S substituting for Mo at the coincidence interface of tetragonal MoSi2(110) with Ti(0001), one solute atom per 0.71 nm², with Ti strained 2.8% and 2.5% to fit a 4:9 surface-cell match at 0.1° rotation / RPBE (remark: the same calculation in r2SCAN missed its lab check; an idealized interface, with no sites tried inside the Ti; the conductor would break within itself first) / free-surface minus interface segregation energy per solute atom (Rice-Wang, negative = embrittling), with the solute on the MoSi2 fracture surface: -1.37 eV
Si at the coincidence interface of Mo(110) with Si-terminated 3C-SiC(111), 0.84 nm² of interface per solute atom, surface cell ratio 6:5, relative rotation 19.5°, residual SiC strain 2.3% / 0.2% / RPBE (remark: the same calculation in r2SCAN missed its lab check; an idealized interface, with no sites tried inside the SiC; includes a transfer of charge that parted faces wouldn't have) / free-surface minus interface segregation energy per solute atom (Rice-Wang, negative = embrittling), with the solute on the SiC fracture surface: -0.24 eV
Al substituting for Co at the coincidence interface of Si-terminated CoSi2(111) with Ru(0001), one solute atom per 0.86 nm², with Ru strained 2% and 2% to fit a 7:13 surface-cell match at 5.2° rotation / r2SCAN (remark: this method missed its lab check; an idealized interface, with no sites tried inside the Ru; the conductor would break within itself first) / Rice-Wang embrittlement energy per solute atom, signed negative for embrittlers and positive for cohesion enhancers, solute ending up on the Ru fracture surface: 0.42 eV / change in work of separation per unit area (solute on the Ru fracture surface): 0.08 J/m2
N at the Σ7 (0001) twist grain boundary in hcp Ru, one solute atom per 1.33 nm² / r2SCAN (remark: only its sign was checked against measurements) / Rice-Wang ΔW_sep per solute, most favorable free-surface site on either side of the fracture (< 0 embrittling): -1.59 eV / ΔW_sep per unit area with the solute on its preferred fracture surface, at the most stable site: -0.19 J/m2
C at the coincidence interface of Cu(111) with C-terminated 3C-SiC(-1-1-1), 0.72 nm² of interface per solute atom, surface cell ratio 13:9, relative rotation 13.9°, residual SiC strain -1.4% / -1.4% / r2SCAN (remark: this method missed its lab check; an idealized interface, with no sites tried inside the SiC; includes a transfer of charge that parted faces wouldn't have) / free-surface minus interface segregation energy per solute atom (Rice-Wang, negative = embrittling), with the solute on the SiC fracture surface: -0.48 eV / change in ideal work of separation per unit area on solute segregation, solute remaining on the SiC surface: -0.11 J/m2
interstitial C at the Σ11 (113)[1-10] symmetric tilt grain boundary in L12 Al3Sc, solute coverage of one atom per 1.11 nm² / PBEsol (remark: not checked against measurements) / Rice-Wang ΔW_sep per solute, most favorable free-surface site on either side of the fracture (< 0 embrittling): -0.28 eV
Cl substituting for Ni at the Σ3 (111)[1-10] symmetric tilt boundary in fluorite NiSi2, solute coverage of one atom per 0.88 nm² / PBEsol (remark: not checked against measurements) / Rice-Wang ΔW_sep per solute, most favorable free-surface site on either side of the fracture (< 0 embrittling): -2.06 eV
Al substituting for Co at the coincidence interface of Si-terminated CoSi2(111) with two sheets of graphene, 1 solute atom/1.10 nm², supercell matching 3:7 surface cells, rotation θ = 10.9°, ε(graphene) = 0.1%, 0.1% / rev-vdW-DF2 (remark: the same calculation in r2SCAN missed its lab check; an idealized interface, with no sites tried inside the graphene) / free-surface minus interface segregation energy per solute atom (Rice-Wang, negative = embrittling), with the solute on the CoSi2 fracture surface: 0.00 eV
Co at the Cu(111)/Ru(0001) coincidence interface, one solute atom per 0.72 nm², with Ru strained -2.7% and -2.7% to fit a 13:12 surface-cell match at 16.1° rotation / RPBE (remark: the same calculation in r2SCAN missed its lab check; an idealized interface, with no sites tried inside the Ru; the conductor would break within itself first) / Rice-Wang embrittlement energy per solute atom, signed negative for embrittlers and positive for cohesion enhancers, solute ending up on the Ru fracture surface: 0.59 eV
bcc Mo Σ3 (111)[1-10] symmetric tilt grain boundary containing Al solute, solute coverage of one atom per 0.69 nm² / r2SCAN (remark: only its sign was checked against measurements) / solute-induced change in the work of separation per solute atom in the Rice-Wang model, solute staying where cleavage leaves it (negative = embrittling): -0.46 eV / work of separation with solute minus that without, per area (solute not moved to another surface site after cleavage): -0.11 J/m2
substitutional Sn on Ti sites at the (011) twin boundary of C54-TiSi2, boundary solute density of one atom per 1.13 nm², a, b and c assigned from shortest to longest axis / PBEsol (remark: not checked against measurements; the fracture surfaces are metastable) / solute-induced change in the work of separation per solute atom in the Rice-Wang model, solute staying where cleavage leaves it (negative = embrittling): -3.08 eV
substitutional Ti on the Rh site at the Σ3 (111)[1-10] symmetric tilt grain boundary of CsCl-type RhAl, solute coverage of one atom per 0.61 nm² / PBEsol (remark: not checked against measurements; the fracture surfaces are metastable) / Rice-Wang ΔW_sep per solute, most favorable free-surface site on either side of the fracture (< 0 embrittling): -1.02 eV